Calculated properties

the gas-phase oxidative addition Ir(MeCp) + CH3CH2I → Ir(C2H5)(MeCp)I | ωB97X-D3(BJ) | Hirshfeld stockholder charge of the first reactant's iridium atom: 0.03 e | second reactant's reacting C–I bond length: 2.13 Å | C–I Mayer bond order in the second reactant (reacting bond): 1.03 | second reactant's Hirshfeld charge on the reaction-site carbon atom: -0.08 e
the gas-phase oxidative addition Ir(hfac)(CO)2 + H2 → IrH2(hfac)(CO)2, hfac: hexafluoroacetylacetonate | ωB97X-D3(BJ) | Hirshfeld stockholder charge of the first reactant's iridium atom: 0.10 e | hydrogen-hydrogen internuclear separation in the reacting bond of the second reactant: 0.76 Å | order of the reacting hydrogen-hydrogen bond in the second reactant from Mayer analysis: 1.00
IrCl(CO)3 + H2O → IrH(OH)Cl(CO)3 (gas phase, oxidative addition) | ωB97X-D3(BJ) | Hirshfeld stockholder charge of the first reactant's iridium atom: 0.00 e | second reactant's reacting O–H bond length: 0.96 Å | O–H Mayer bond order in the second reactant (reacting bond): 1.00 | Hirshfeld charge of the oxygen atom in the second reactant: -0.33 e
gas-phase oxidative addition Ir(MeCp) + SiH2Cl2 → IrH(SiHCl2)(MeCp) | ωB97X-D3(BJ) | Hirshfeld stockholder charge of the first reactant's iridium atom: 0.03 e | second reactant's reacting Si–H bond length: 1.47 Å | Si–H Mayer bond order in the second reactant (reacting bond): 0.94 | Hirshfeld charge of the silicon atom in the second reactant: 0.35 e